First-principles data

transition-state theory on r2SCAN+rVV10 gives (cyclopentadienyl)tris(dimethylamido)hafnium adsorbed on a full inhibitor layer of benzotriazole (bound by benzotriazole + OH* → C6H4N3* + H2O; 2.1 per nm²) on amorphous SiO2 with 4.1 OH/nm² (slab cell with a surface area of 1.45 nm²) (remark: not checked against measurements; one patch of a glass that a learned potential made; the slab has a lower form; with estimated vibrations) a kB T² d ln k_des/dT for molecular desorption at 250 °C of 0.87 eV, a log10(A_des / s⁻¹) for molecular desorption at 250 °C of 19.1, a log10 of the molecular desorption rate constant in s⁻¹ at 150 °C of 8.8, a log10 of the molecular desorption rate constant in s⁻¹ at 250 °C of 10.8 and a log10 of the molecular desorption rate constant in s⁻¹ at 350 °C of 12.1.

transition-state theory on HSE06-D3(BJ)//r2SCAN+rVV10 gives tetraisopropoxohafnium adsorbed on non-crystalline Si3N4 with 4.3 surface NH2 and 4.3 surface NH per square nanometer (slab cell with a surface area of 2.33 nm²) (remark: not checked against measurements; one patch of a glass that a learned potential made; the slab has a lower form) a kB T² d ln k_des/dT for molecular desorption at 250 °C of 2.03 eV, a log10 of the molecular desorption rate constant in s⁻¹ at 150 °C of -0.8, a log10 of the molecular desorption rate constant in s⁻¹ at 250 °C of 3.9, a log10 of the molecular desorption rate constant in s⁻¹ at 350 °C of 7.0 and a log10 of the molecular desorption rate constant in s⁻¹ at 450 °C of 9.2.

transition-state theory on r2SCAN+rVV10 predicts that dimethylbis(methylcyclopentadienyl)hafnium adsorbed on a full inhibitor layer of aniline (bound by aniline → C6H6N* + ½ H2; 2.0 per nm²) on bare W(110) (1.48 nm² cell) (remark: not checked against measurements; with estimated vibrations) has a kB T² d ln k_des/dT for molecular desorption at 250 °C of 1.01 eV, a log10(A_des / s⁻¹) for molecular desorption at 250 °C of 18.4, a log10 of the molecular desorption rate constant in s⁻¹ at 150 °C of 6.3, a log10 of the molecular desorption rate constant in s⁻¹ at 250 °C of 8.6 and a log10 of the molecular desorption rate constant in s⁻¹ at 350 °C of 10.2.

transition-state theory on optB88-vdW//r2SCAN+rVV10 gives bis(cyclopentadienyl)ruthenium adsorbed on a full inhibitor layer of butylphosphonic acid (bound by BuPO3H2 → PC4H10O3* + ½ H2; 5.7 per nm²) on bare Ru(0001) (1.57 nm² cell) (remark: not checked against measurements; the reference layer relaxed to a lower form; with estimated vibrations) a kB T² d ln k_des/dT for molecular desorption at 250 °C of 0.71 eV, a log10 of the molecular desorption rate constant in s⁻¹ at 150 °C of 7.8, a log10 of the molecular desorption rate constant in s⁻¹ at 250 °C of 9.4 and a log10 of the molecular desorption rate constant in s⁻¹ at 350 °C of 10.5.

transition-state theory on r2SCAN+rVV10 predicts that MoF6 adsorbed on a full inhibitor layer of butanal (bound by butanal → C4H7O* + ½ H2; 5.6 per nm²) on clean TiN(100) surface (slab cell with a surface area of 1.78 nm²) (remark: not checked against measurements; it binds more strongly between the inhibitors; the adsorbed precursor is ionized, so this holds only at about one per cell; with estimated vibrations) has a kB T² d ln k_des/dT for molecular desorption at 400 °C of 1.18 eV, a log10(A_des / s⁻¹) for molecular desorption at 400 °C of 15.3, a log10 of the molecular desorption rate constant in s⁻¹ at 250 °C of 3.9, a log10 of the molecular desorption rate constant in s⁻¹ at 400 °C of 6.5 and a log10 of the molecular desorption rate constant in s⁻¹ at 550 °C of 8.1.

transition-state theory on HSE06-D3(BJ)//r2SCAN+rVV10 gives MoCl5 adsorbed on a full inhibitor layer of ethanol (bound by EtOH + OH* → C2H5O* + H2O; 5.9 per nm²) on amorphous HfO2 with 6.7 OH per nm² (1.19 nm² cell) (remark: not checked against measurements; its electronic state is in doubt; one patch of a glass that a learned potential made; with estimated vibrations) a kB T² d ln k_des/dT for molecular desorption at 400 °C of 0.63 eV, a log10 of the molecular desorption rate constant in s⁻¹ at 250 °C of 10.5, a log10 of the molecular desorption rate constant in s⁻¹ at 400 °C of 11.9 and a log10 of the molecular desorption rate constant in s⁻¹ at 550 °C of 12.7.

transition-state theory on optB88-vdW//r2SCAN+rVV10 predicts that bis(ethylcyclopentadienyl)ruthenium adsorbed on a full inhibitor layer of 1,3-dimethylimidazol-2-ylidene (bound by IMe → C5H7N2* + ½ H2; 3.4 per nm²) on bare Cu(111) slab (slab cell with a surface area of 1.48 nm²) (remark: not checked against measurements; with estimated vibrations) has a kB T² d ln k_des/dT for molecular desorption at 250 °C of 0.75 eV, a log10 of the molecular desorption rate constant in s⁻¹ at 150 °C of 9.3, a log10 of the molecular desorption rate constant in s⁻¹ at 250 °C of 11.0 and a log10 of the molecular desorption rate constant in s⁻¹ at 350 °C of 12.2.

transition-state theory on ωB97M-V//r2SCAN+rVV10 predicts that butyltrihydroxysilane adsorbed on amorphous Al2O3 with 7.2 OH per nm² (1.11 nm² cell) (remark: not checked against measurements; one patch of a glass that a learned potential made; the slab has a lower form) has a kB T² d ln k_des/dT for molecular desorption at 250 °C of 1.93 eV, a log10 of the molecular desorption rate constant in s⁻¹ at 150 °C of -1.8, a log10 of the molecular desorption rate constant in s⁻¹ at 250 °C of 2.6, a log10 of the molecular desorption rate constant in s⁻¹ at 350 °C of 5.6 and a log10 of the molecular desorption rate constant in s⁻¹ at 450 °C of 7.7.